Crystal; Space group; System; Theory; Remark; Result
YIn3Sb2Se6; Cm, monoclinic; -; PBEsol; -; "hole conductivity effective mass (directional harmonic mean) 0.268 m₀; G_H 16.58 GPa; Hill Young's modulus E_H 42.90 GPa; Poisson's ratio (Hill) 0.294; longitudinal wave speed c_L in a polycrystal 3.122 km/s"
Co8Pd; I4/mmm, tetragonal; biaxial ε_∥ = +3%, (001) plane; SevenNet-0 (machine-learned potential); -; "energy relative to the unstrained structure 9.618 meV/atom; average of the two in-plane principal stresses (tension taken as positive) 4.210 GPa"
TiZrGe; P-62m, hexagonal; -; TM; doubtful: it includes the strain energy of another functional's geometry; enthalpy of formation -0.88 eV/atom
RhNaS2; P-3m1, trigonal; -1% [11-20] uniaxial strain; r2SCAN+D3(BJ)-ATM; -; ε(0) 11.8
Cu2RbCs3P2; Pm, monoclinic; -; r2SCAN; -; P–neighbour distance averaged over the 2 closest atoms 2.224 Å
HfAg2Sr2Se5; C2/m, monoclinic; -; HSE06; -; conduction-band effective mass 0.41 m₀
AlNiHf4; I422, tetragonal; -; rMS-RPBEl; -; mean density of states in a window of roughly ±0.2 eV centred on E_F 1.116 states/eV per atom
Ba2InO3F; P4/nmm; -; evGW@r2SCAN; -; calculated direct band gap 5.111 eV